Computed values

Q: What does HSE06 ΔSCF on r²SCAN+rVV10 geometries give for a surface Ga atom (bonded to 3 As, and to O of the adsorbate; 0.4 Å below the adsorbate-free surface's top heavy atom; one of 3 alike) beside reacted N2O (split into N2 (with no bond to the surface) and O (on Ga)) on clean GaAs(110) surface (coverage 0.74 per nm²) (remark: its lab check passed, but had no case like this; its calibration, in a metal, may not carry over; other products may be lower)?
A: The core-level Ga 2p3/2 binding energy (from the vacuum level of the adsorbate-free surface, calibrated to one measured line) is 1121.88 eV.

Task: estimate the r²SCAN ΔSCF on r²SCAN+rVV10 geometries result for a surface Ga atom (bonded to 3 N, and to Cl of the adsorbate; 0.1 Å below the adsorbate-free surface's top heavy atom; one of 2 alike) beside reacted Si2Cl6 (split into Cl4Si2 (on Ga and N) and 2 × Cl (on Ga)) on clean GaN(101̄0) surface (coverage 1.01 per nm²) (remark: its lab check passed, but had no case like this; its calibration, in a metal, may not carry over; other products may be lower).
Answer: core-level Ga 2p3/2 binding energy (from the vacuum level of the adsorbate-free surface, calibrated to one measured line) 1122.81 eV

Task: estimate the HSE06 ΔSCF on r²SCAN+rVV10 geometries result for a Ga atom (in C2H6Ga; bonded to 2 C, and to 2 F of the surface) of reacted GaMe3 (split into C2H6Ga (on Al and F) and CH3 (on Al)) on AlN(0001) with 75% F coverage relative to the top-layer Al sites (coverage 1.00 per nm²) (remark: its lab check passed, but had no case like this; the slab has an unscreened polarization field; the slab's own field lowers the top's lines by roughly 0.55 eV against the substrate's; its calibration, in a metal, may not carry over; other products may be lower).
Answer: core-level Ga 2p3/2 binding energy (from the vacuum level of the adsorbate-free surface, calibrated to one measured line) 1124.48 eV

Task: estimate the RPBE ΔSCF on r²SCAN+rVV10 geometries result for a Ga atom (in Cl2Ga; bonded to 2 Cl, and to Ta of the surface) of reacted GaCl3 (split into Cl2Ga (on Ta) and Cl (on Ta)) on TaN(100) (cubic, clean, distorted) (coverage 0.65 per nm²) (remark: its lab check passed, but had no case like this; the thin slab distorts; the surface is metastable, as it has a lower form; the slab is probably too thin, so it may be 0.4 eV off; its calibration, in a metal, may not carry over; other products may be lower).
Answer: core-level Ga 2p3/2 binding energy (from the Fermi level, calibrated to one measured line) 1116.93 eV